First-principles data

Within PBEsol ΔSCF on r2SCAN+rVV10 geometries, a C atom (in a molecule with no bond to the surface; bonded to H, 2 C and Co; one of 5 alike) of intact adsorbed CoCp(CO)2 on amorphous SiO2 surface at a coverage of 4.1 OH per nm² (coverage 0.69 per nm²) (remark: not checked against measurements; one small patch, and a learned potential made the glass; the surface is metastable, as it has a lower form) is found to have a core-level C 1s binding-energy shift (relative to C bonded to H, 2 C and Co in gaseous CoCp(CO)2) of -0.65 eV.
wurtzite GaN co-doped with Ca (12.5% of cation sites) and Sn (12.5% of cation sites) (stress-free, one quasi-random Ga36Ca6Sn6N48 cell, lowest unconstrained path found for polarization reversal in 48 formula units) was studied in PBEsol (remark: not checked against measurements), where its polarization reversal barrier equals 77.4 meV per formula unit.
diffusion of the pair of substitutional S and a vacancy on Ni sites in bulk MnP-type NiSi was studied in r²SCAN (remark: not checked against measurements), where its energy barrier for migration equals 2.14 eV.
Within HSE06 on r2SCAN geometries, a Ga atom (with a share of the trapped electrons; neighbours O at 1.89, 1.94 and 1.99 Å; nearest metal Ga at 2.44 Å; 3.18 Å from the defect) at interstitial H (charge -1; as a hydroxyl; nearest metals Ga at 2.4 Å, Zn at 2.5 Å, Zn at 2.7 Å, Ga at 3.2 Å and Ga at 3.2 Å) in non-crystalline Ga-Zn oxide of metal composition Ga:Zn = 2:1 (remark: such values missed their lab check; a learned potential made the glass; metals trap two of the electrons) is found to have a nuclear quadrupole coupling constant C_Q of ⁷¹Ga of -27.8 MHz and an asymmetry parameter of the nuclear quadrupole interaction of 0.83.